Calculated properties

| crystal | space group | case | method | remark | result | measured |
|---|---|---|---|---|---|---|
| Nb2VO5 | Cc | - | r2SCAN+U | - | net magnetization 0.00 μB/atom | - |
| rhombohedral Fe₂Ni₇O₁₆Si₃ | R3m, rhombohedral | - | DFT-r2SCAN | - | net magnetization 0.00 μB/atom | - |
| orthorhombic AlCa₃Sb₄Sc | Pnnm, orthorhombic | - | DFT-r2SCAN | - | net magnetization 0.00 μB/atom | - |
| monoclinic GeS₃ | P2₁/c, monoclinic | - | r2SCAN+rVV10 | - | heat of formation -0.24 eV per atom | - |
| zinc-blende CoO | - | - | DFT-r2SCAN | - | maximum magnetic moment on an individual atom 2.28 μB; volume magnetization μ_0M 0.00 T; energy of the lowest non-ferromagnetic order relative to the ferromagnetic state -140 meV per magnetic atom | CoO (Fm-3m): ordered moment 3.8 μB (for Co, bulk) |
| cubic MnMo | Pm-3m, cubic | - | DFT-r2SCAN | - | crystal density 8.82 g/cm3; formation energy with respect to competing phases 226 meV per atom; atomisation energy per atom 4.20 eV per atom; N(E_F) 1.09 per eV per atom | - |
| Mn4Ni3Cu8Au | P4/mmm | - | DFT-r2SCAN | - | elastic shear modulus 55 GPa; elastic modulus (E) 147 GPa | - |
| orthorhombic As₂BaCoZn | Imma, orthorhombic | double counting: fixed, bands: r2scan, kelvin: 600 | r2SCAN+DMFT at 600 K with a fixed double counting | - | magnetic-ion PDOS normalized to the total DOS at the poorer DMFT gap edge (0 when the gap is absent or determined by a wide band) 0.00 % | - |
| tetragonal MnO₅Sr₃ | I4/mmm, tetragonal | - | r2SCAN+U | - | crystal density 4.25 g/cm3; formation energy with respect to competing phases 226 meV per atom | - |
| Fe2Ga | P63/mmc | - | DFT-r2SCAN | the magnetic order is undecided | maximum magnetic moment on an individual atom 2.75 μB; volume magnetization μ_0M 1.60 T; magnitude of the spin polarisation P at the Fermi energy 51 % | - |
| monoclinic Ag₂CuF₆ | P2/m, monoclinic | - | DFT-r2SCAN | - | volume per atom 14.2 Å³ per atom | - |
| PdC | R-3m | - | r2SCAN+rVV10 | - | net magnetization 0.00 μB/atom | - |